Compound, System, Theory, Remark, Nuclear quadrupole coupling constant C_Q of ¹⁷O [MHz], Asymmetry parameter of the nuclear quadrupole interaction
low-density amorphous structure of InGaZnO4 at 5.24 grams per cubic centimetre, "O atom (neighbours Ga at 1.87 Å (which has 4 O), Zn at 2.04 Å (4 O), In at 2.25 Å (6 O), In at 2.25 Å (5 O); 3.89 Å from the defect) at an O vacancy holding one H (charge -1; as H on metal; the missing O was bonded to 2 In and 2 Zn; nearest metals Zn at 2.1 Å, In at 2.2 Å, In at 2.3 Å, Zn at 2.3 Å and Ga at 3.4 Å)", HSE06 on r2SCAN geometries, "such values missed their lab check; a learned potential made the glass; it may ionize in a larger cell; metals trap two of the electrons, and in HSE06 such forms are almost never as stable as charge +1", -1.60, 0.76